Calculated properties

compound	symmetry	system	theory	remark	result
GaAlN2 (11-20) surface	P3m1	7.9 Å thick layer	PBE0@PBE	-	calculated smallest valence-to-conduction band gap at the same k-point 4.141 eV
SrCaSn2O6	I-42m	-	MACE-MPA-0 (machine-learned potential)	-	mean atomic volume 13.3 Å³/atom
ScBi2FeO6	R3	-	PBEsol	not the ground state	unit-cell edge length a 5.641 Å; c lattice constant 14.07 Å
LaIrP (110) surface	I4_1md	5.8 Å thick layer	r²SCAN	-	electronic density of states near the Fermi level (within about 0.2 eV) 0.413 states/eV per atom